First-principles data

β-trisilicon tetranitride, Rh(Si) center, total magnetization (μB): 1 for q = -2, 0 for q = -3, metastable minimum for q = -2; HISS (remark: one charge is never the lowest (negative U); the spin is unsure; a lower electronic state was found; such values missed their lab check); lattice relaxation energy in charge state -2, starting from the relaxed structure of charge state -3 2.03 eV; lattice relaxation energy in charge state -3, starting from the relaxed structure of charge state -2 1.15 eV
monoclinic hafnium dioxide, Co(Hf) center, total magnetization (μB): 4 for q = +1, 5 for q = 0, metastable minimum for q = +1; DD-r2SCAN (remark: the same atoms are lower as another defect; may be a broken-symmetry spin state; from an extrapolated curve; such values missed their lab check); lattice relaxation energy in charge state +1, starting from the relaxed structure of charge state 0 1.18 eV; Huang-Rhys parameter for charge state +1, from the relaxed geometry of charge state 0 38
diamond cubic Si (space group Fd-3m), vacancy of Si, net spin 0 μB at charge 0 and 1 μB at charge -1; HSE06 (remark: the spin is unsure; such values missed their lab check); lattice relaxation energy in charge state 0, starting from the relaxed structure of charge state -1 0.18 eV; Huang-Rhys parameter for charge state 0, from the relaxed geometry of charge state -1 13; effective vibrational energy ħΩ of the charge 0 state along the 0/-1 configuration coordinate 14 meV; lattice relaxation energy in charge state -1, starting from the relaxed structure of charge state 0 0.22 eV; Huang-Rhys parameter for charge state -1, from the relaxed geometry of charge state 0 14; effective vibrational energy ħΩ of the charge -1 state along the 0/-1 configuration coordinate 15 meV
4H-carborundum (space group No. 186), S(Si) center, quasi-cubic Si site, spin moment 1 μB in charge state -1 and 0 μB in charge state -2; r2SCAN (remark: one charge would lose its carrier to a band; such values missed their lab check); lattice relaxation energy in charge state -1, starting from the relaxed structure of charge state -2 0.38 eV; Huang-Rhys parameter for charge state -1, from the relaxed geometry of charge state -2 8.4; effective vibrational energy ħΩ of the charge -1 state along the -1/-2 configuration coordinate 38 meV; lattice relaxation energy in charge state -2, starting from the relaxed structure of charge state -1 0.37 eV; Huang-Rhys parameter for charge state -2, from the relaxed geometry of charge state -1 8.2; effective vibrational energy ħΩ of the charge -2 state along the -1/-2 configuration coordinate 38 meV
InGaZnO4 (space group P2/m), Al on Zn's site next to a vacancy of O, with its cations ordered, on the O site with 3 In + 1 Zn neighbours at a mean 2.12 Å, net spin 1 μB at charge +2 and 0 μB at charge +1, in a metastable form at charge +1; HSE06 (remark: one charge is never the lowest (negative U); the pair isn't bound at some charges; such values missed their lab check); lattice relaxation energy in charge state +2, starting from the relaxed structure of charge state +1 0.94 eV; Huang-Rhys parameter for charge state +2, from the relaxed geometry of charge state +1 39; effective vibrational energy ħΩ of the charge +2 state along the +2/+1 configuration coordinate 19 meV; lattice relaxation energy in charge state +1, starting from the relaxed structure of charge state +2 0.70 eV; Huang-Rhys parameter for charge state +1, from the relaxed geometry of charge state +2 25; effective vibrational energy ħΩ of the charge +1 state along the +2/+1 configuration coordinate 20 meV
wurtzite GaN (space group P63mc), Ga on N's site, net spin 1 μB at charge -1 and 0 μB at charge -2; HISS (remark: such values missed their lab check); lattice relaxation energy in charge state -1, starting from the relaxed structure of charge state -2 0.57 eV; Huang-Rhys parameter for charge state -1, from the relaxed geometry of charge state -2 14; effective vibrational energy ħΩ of the charge -1 state along the -1/-2 configuration coordinate 34 meV; lattice relaxation energy in charge state -2, starting from the relaxed structure of charge state -1 0.57 eV; Huang-Rhys parameter for charge state -2, from the relaxed geometry of charge state -1 14; effective vibrational energy ħΩ of the charge -2 state along the -1/-2 configuration coordinate 34 meV
ordered Ge0.25Si0.75 (space group No. 115), Pd(Si) center, ordered alloy, 1c site with 4 Si nearest neighbors at an average distance of 2.36 Å; r2SCAN with HSE06 band edges (remark: unreliable, as a larger cell changes the relaxation energy greatly; this method missed its lab check on levels); Franck-Condon shift d_FC for capture of an electron by a center of charge +1 0.19 eV; average phonon energy ⟨ħω⟩ for electron trapping at a defect of charge +1 28 meV
alpha-quartz SiO2 (space group P3221), interstitial C, net spin 0 μB at charge 0 and 1 μB at charge -1; HSE06 (remark: such values missed their lab check); lattice relaxation energy in charge state 0, starting from the relaxed structure of charge state -1 2.21 eV; lattice relaxation energy in charge state -1, starting from the relaxed structure of charge state 0 1.68 eV
wurtzite aluminium nitride, Si(N) center, μ_tot(q = 0) = 1 μB, μ_tot(q = -1) = 0 μB; DD-r2SCAN (remark: such values missed their lab check); lattice relaxation energy in charge state 0, starting from the relaxed structure of charge state -1 0.72 eV; Huang-Rhys parameter for charge state 0, from the relaxed geometry of charge state -1 12; effective vibrational energy ħΩ of the charge 0 state along the 0/-1 configuration coordinate 48 meV; lattice relaxation energy in charge state -1, starting from the relaxed structure of charge state 0 0.73 eV; Huang-Rhys parameter for charge state -1, from the relaxed geometry of charge state 0 13; effective vibrational energy ħΩ of the charge -1 state along the 0/-1 configuration coordinate 49 meV
HfZrO4 (space group Pc), Y on Hf's site, net spin 1 μB at charge 0 and 0 μB at charge -1; r2SCAN (remark: the same atoms are lower as another defect; from an extrapolated curve; such values missed their lab check); lattice relaxation energy in charge state 0, starting from the relaxed structure of charge state -1 0.79 eV; Huang-Rhys parameter for charge state 0, from the relaxed geometry of charge state -1 27
diamond (carbon), V(C)-Ge(C) complex, μ_tot(q = -1) = 1 μB, μ_tot(q = -2) = 0 μB; HISS (remark: such values missed their lab check); lattice relaxation energy in charge state -1, starting from the relaxed structure of charge state -2 0.06 eV; Huang-Rhys parameter for charge state -1, from the relaxed geometry of charge state -2 1.1; effective vibrational energy ħΩ of the charge -1 state along the -1/-2 configuration coordinate 56 meV; lattice relaxation energy in charge state -2, starting from the relaxed structure of charge state -1 0.09 eV; Huang-Rhys parameter for charge state -2, from the relaxed geometry of charge state -1 1.3; effective vibrational energy ħΩ of the charge -2 state along the -1/-2 configuration coordinate 71 meV
bixbyite indium sesquioxide, S(O) center, μ_tot(q = +6) = 0 μB, μ_tot(q = +5) = 1 μB; DD-r2SCAN (remark: it has rearranged away from the named sites; the same atoms are lower as another defect; a lower electronic state was found; one charge is never the lowest (negative U); an unsure charge correction; from an extrapolated curve; such values missed their lab check); lattice relaxation energy in charge state +5, starting from the relaxed structure of charge state +6 2.58 eV
monoclinic zirconium oxide (space group No. 14), S(O) center, O sublattice position coordinated by 3 Zr atoms, mean separation 2.09 Å, total spin magnetization 0 μB (charge state +6), 1 μB (charge state +5), metastable state of the +5 defect; DD-r2SCAN (remark: it has rearranged away from the named sites; one charge is never the lowest (negative U); an unsure charge correction; such values missed their lab check); lattice relaxation energy in charge state +6, starting from the relaxed structure of charge state +5 1.02 eV; Huang-Rhys parameter for charge state +6, from the relaxed geometry of charge state +5 21; effective vibrational energy ħΩ of the charge +6 state along the +6/+5 configuration coordinate 42 meV; effective vibrational energy ħΩ of the charge +5 state along the +6/+5 configuration coordinate 40 meV
α-aluminium oxide (space group No. 167), Rh(i) center, μ_tot(q = 0) = 1 μB, μ_tot(q = -1) = 0 μB; HSE06 (remark: such values missed their lab check); lattice relaxation energy in charge state 0, starting from the relaxed structure of charge state -1 1.98 eV; lattice relaxation energy in charge state -1, starting from the relaxed structure of charge state 0 1.85 eV
zinc-blende SiGe (space group F-43m), Sb on Si's site next to a vacancy of Ge, an ordered alloy, net spin 0 μB at charge -1 and 1 μB at charge -2; DD-r2SCAN (remark: it has rearranged away from the named sites; the same atoms are lower as another defect; a lower electronic state was found; such values missed their lab check); lattice relaxation energy in charge state -1, starting from the relaxed structure of charge state -2 0.02 eV; lattice relaxation energy in charge state -2, starting from the relaxed structure of charge state -1 0.26 eV
beta-Ga2O3 (space group C2/m), vacancy of O next to a vacancy of O, on the O site with 3 Ga neighbours at a mean 1.91 Å and the O site with 3 Ga neighbours at a mean 1.87 Å, net spin 0 μB at charge +2 and 1 μB at charge +1; HISS (remark: one charge is never the lowest (negative U); from an extrapolated curve; such values missed their lab check); lattice relaxation energy in charge state +1, starting from the relaxed structure of charge state +2 1.32 eV; Huang-Rhys parameter for charge state +1, from the relaxed geometry of charge state +2 54